DFT results

When an O atom (bonded to 3 In; 2.80 Å from the defect) at an O vacancy (charge +2; the missing O was bonded to 4 In; nearest metals In at 2.2 Å, In at 2.4 Å, In at 2.5 Å, In at 2.8 Å and Zn at 3.3 Å) in a-InGaZnO (In:Ga:Zn = 3:1:1) is calculated with r2SCAN (remark: not checked against measurements; a learned potential made the glass; includes a lasting rearrangement of the glass; without the cell's charged background, about 0.2 eV higher per unit of positive charge; with the core hole its sign may differ), the initial-state oxygen 1s core-electron binding energy minus its mean value in the film without defects is -0.63 eV and the O 1s BE shift (initial state only, same atom, defective minus pristine) is 0.29 eV.
We ran r2SCAN ΔSCF on a scandium–hydrogen defect pair (Sc$_\text{Ga}$–H$_\text{i}$) in gallium mononitride (GaN) (charge -1, atom: N with 3 Ga at 1.90 to 1.95 Å and 1 Sc at 2.08 Å, 2.1 Å from the defect) (remark: such values missed their lab check) and found that its N 1s core-electron binding energy shift (ΔCEBE) relative to the pristine lattice is -1.09 eV, its initial-state component of the nitrogen 1s XPS chemical shift, referenced to the defect-free host is -1.14 eV and its screening contribution to the N 1s binding-energy shift with respect to the pristine crystal is 0.05 eV.
When a cadmium atom occupying a carbon lattice site (CdC) in orthorhombic silicon carbodiimide nitride (Si$_{2}$CN$_{4}$) (Aea2) is calculated with HSE06 (remark: a charge may not be stable; a further charge may be stable; the carriers may be the host's own), the maximum stable charge state, q$_{max}$ is 4 e.
We ran rev-vdW-DF2 on an ordered monolayer of the sulfonic acid C4H10O3S (R-SO3H → RSO3* + H*, R = butyl, H* on a surface anion) on α-Al$_{2}$O$_{3}$ (surface orientation (1-102), no adsorbates) (4.11 molecules per nm², 1 per cell) (remark: not checked against measurements) and found that its average reaction energy per adsorbate (uncoated surface and gas as reference, negative = favourable) is -3.63 eV and its ΔE$_{rxn}$ per unit area (vs uncoated surface + gas, negative if exothermic) is -14.9 eV/nm².